Calculated properties

| formula | case | theory | remark | restoring force on H₂O at 19.3 fs [eV/Å] | restoring force on H₂O at 40.3 fs [eV/Å] | restoring force on H₂O at 65.8 fs [eV/Å] | restoring force on H₂O at 95.8 fs [eV/Å] |
|---|---|---|---|---|---|---|---|
| low-cristobalite SiO₂(101) with 4.9 single silanol groups per nm², then 0.6 HCl per nm² added | recoil ejection of H2O from the surface, kick along the outward normal to the group H2O as a whole, which has no covalent bonds to the surface and whose O lies 0.34 Å below the highest atom, 1.63 nm² cell at 0 K, one trajectory after a recoil of 0.7042 eV | r2SCAN molecular dynamics | may be off, as the trajectory didn't conserve energy well | 0.32 | 0.34 | 0.24 | 0.13 |